[r²SCAN] B2Al2P3As [P3m1]: theoretical density = 3.047 g cm⁻³, mean NN distance = 2.101 Å, length of lattice vector a = 3.559 Å, lattice constant c = 12.09 Å, average distance from the B site to its 4 nearest neighbors = 2.115 Å
[r²SCAN] MoZr2TiN4 [Cmmm]: theoretical density = 7.239 g cm⁻³, mean NN distance = 2.178 Å, average distance from the Mo site to its 6 nearest neighbors = 2.298 Å